Crystal; Symmetry; Case; Method; Result
hexagonal HfPt2Ga; P63/mmc; -0.75% equibiaxial strain in (11-20); hybrid DFT (HSE06); lowest zone-center optical phonon frequency (negative if imaginary) 62.63 cm-1
trigonal Mo3S2Se4; P-3m1; -; rVV10; lowest zone-center optical phonon frequency (negative if imaginary) 19.43 cm-1
SrMgAgSn2; I-4m2; -1.5% uniaxial strain along [001]; HSE03; lowest zone-center optical phonon frequency (negative if imaginary) 38.92 cm-1
stannite-type AZTS; -; -1% equibiaxial strain in (110); PET-OMAD-S (machine-learned potential); lowest zone-center optical phonon frequency (negative if imaginary) 48.01 cm-1
tetragonal LaScPt2Zn; I-4m2; -; DFT (r2SCAN); lowest zone-center optical phonon frequency (negative if imaginary) 70.96 cm-1
tetragonal Co4Ni4AsP3; I4mm; under an applied pressure of 2.5 GPa; PET-OMAD-S (machine-learned potential); lowest zone-center optical phonon frequency (negative if imaginary) 59.88 cm-1
monoclinic GeSH2; Cm; -; rev-vdW-DF2; lowest zone-center optical phonon frequency (negative if imaginary) 67.36 cm-1
Pd3Au; I4/mmm; -2.25% biaxial strain in the (100) plane; hybrid DFT (HSE06); lowest zone-center optical phonon frequency (negative if imaginary) 115.4 cm-1
D019 Ni3Sn; -; uniaxial strain ∥ [1-100]: +2.4%, transverse dimensions constant; MACE-MPA-0 (machine-learned potential); lowest zone-center optical phonon frequency (negative if imaginary) 87.22 cm-1
tetragonal HfIr2Ga; I4/mmm; -; DFT-PBEsol; lowest zone-center optical phonon frequency (negative if imaginary) 125.1 cm-1
tetragonal titanium disulphide; P42/mnm; under an applied pressure of 6 GPa; hybrid DFT (HSE06); lowest zone-center optical phonon frequency (negative if imaginary) -29.91 cm-1
L12 Fe3Pt; Pm-3m; +1.2% equibiaxial strain in (110); DFT-PBEsol; lowest zone-center optical phonon frequency (negative if imaginary) 135.6 cm-1
KHS; P21/m; +2.4% biaxial strain in the (001) plane; DFT-PBEsol; "lowest zone-center optical phonon frequency (negative if imaginary) 47.04 cm-1; mean high-frequency relative permittivity 2.917; mean long-wavelength refractive index 1.708"
trigonal AgScMnCl6; P312; -; hybrid DFT (HSE06); lowest zone-center optical phonon frequency (negative if imaginary) 37.38 cm-1
orthorhombic AgCu2AsO4; Pmn21; -; DFT (r2SCAN); lowest zone-center optical phonon frequency (negative if imaginary) 50.52 cm-1
monoclinic caesium nitrite; C2; -; GAM; "lowest zone-center optical phonon frequency (negative if imaginary) 59.49 cm-1; mean high-frequency relative permittivity 2.167; mean long-wavelength refractive index 1.472"
orthorhombic CoNiAgAl; Pmm2; -; DFT-PBEsol; lowest zone-center optical phonon frequency (negative if imaginary) 99.19 cm-1
tetragonal ZrTi2AgN; P4/mmm; +1% uniaxial deformation along [110]; PET-OMAD-S (machine-learned potential); lowest zone-center optical phonon frequency (negative if imaginary) 121.7 cm-1
wurtzite carborundum; -; -; Tersoff (force field); lowest zone-center optical phonon frequency (negative if imaginary) 344.2 cm-1
rhombohedral MoGeO2; R-3m; uniaxial strain ∥ [11-20]: -3%, transverse dimensions constant; HSE12s; lowest zone-center optical phonon frequency (negative if imaginary) 85.93 cm-1
3R-tantalum disulphide; R3m; +2% equibiaxial strain in (0001); rVV10; lowest zone-center optical phonon frequency (negative if imaginary) 204.5 cm-1
orthorhombic YRhC2; Amm2; -1% uniaxial deformation along [010]; DFT (r2SCAN); lowest zone-center optical phonon frequency (negative if imaginary) 149.8 cm-1
WTa3; Cmmm; -; PET-MAD-S 1.6 (machine-learned potential); lowest zone-center optical phonon frequency (negative if imaginary) 57.12 cm-1
tetragonal Hg2SiS4; I-42m; -; hybrid DFT (HSE06); lowest zone-center optical phonon frequency (negative if imaginary) 28.35 cm-1
TaNSe; C2/m; -; DFT-PBEsol; lowest zone-center optical phonon frequency (negative if imaginary) 29.24 cm-1
tetragonal Ir3Ga2Al; P4/mmm; -; hybrid DFT (HSE06); lowest zone-center optical phonon frequency (negative if imaginary) 73.81 cm-1
monoclinic K4H2ClBr; P2/m; under an applied pressure of 2 GPa; DFT-PBEsol; "lowest zone-center optical phonon frequency (negative if imaginary) 54.26 cm-1; mean high-frequency relative permittivity 2.755; mean long-wavelength refractive index 1.660"
monoclinic CdIn2GeSbAs3; Cm; -; DFT-PBEsol; lowest zone-center optical phonon frequency (negative if imaginary) 40.30 cm-1
hexagonal Ni2Si3; P63/mmc; -; DFT-PBEsol; lowest zone-center optical phonon frequency (negative if imaginary) 102.2 cm-1
tetragonal BaBe2P2; I4/mmm; -; DFT (r2SCAN); lowest zone-center optical phonon frequency (negative if imaginary) 106.2 cm-1
CuPt-ordered InAlP2; -; -1% equibiaxial strain in (0001); GFN1-xTB (tight binding); lowest zone-center optical phonon frequency (negative if imaginary) 50.20 cm-1
HfSiSe4; I41/amd; -; r2SCAN+D3(BJ); "lowest zone-center optical phonon frequency (negative if imaginary) -41.81 cm-1; mean high-frequency relative permittivity 9.638; mean long-wavelength refractive index 3.105"